Simulation summary

AM05 predicts that a Si(O) center (6-fold site) in orthorhombic KNbO3 (1 in every 18 substituted) (remark: doubtful: differences from other cells or methods may come from unequal k-meshes, smearings or other settings) has a largest local magnetic moment (spin contribution) of 0.443 μB.
HSE06 hybrid DFT predicts that V4SiSe8 (space group F-43m) has a largest local magnetic moment (spin contribution) of 1.327 μB.
DFT (PBEsol) predicts that a neutral V(O) center in PrZnSbO (space group P4/nmm, tetragonal) (32-atom simulation cell) (remark: doubtful: the cell's symmetry or starting geometry may have kept it from a lower structure) has a largest local magnetic moment (spin contribution) of 1.992 μB.
DFT-LDA gives CoFCl (space group P21/m, monoclinic) a largest local magnetic moment (spin contribution) of 2.498 μB.
HISS gives a Ra(La) center in Ba2LaRuO6 (barium lanthanum ruthenium oxide) (space group P-1, triclinic) (1 in every 4 substituted) (remark: not the ground state; doubtful: differences from other cells or methods may come from unequal k-meshes, smearings or other settings) a largest local magnetic moment (spin contribution) of 1.878 μB.
HSE06 hybrid DFT predicts that the (11-20) facet of AcCuTeO6 (space group P312, trigonal) (7.8 Å thick film) has a largest local magnetic moment (spin contribution) of 0.746 μB.
r2SCAN meta-GGA gives a neutral V(Sr) center in Dion–Jacobson layered perovskite CsSr2Nb3O10 (32-atom simulation cell) a largest local magnetic moment (spin contribution) of 0.332 μB.
HSE06 hybrid DFT gives FeIn2Se4 (iron indium selenide) (space group I-42m, tetragonal) a largest local magnetic moment (spin contribution) of 3.488 μB.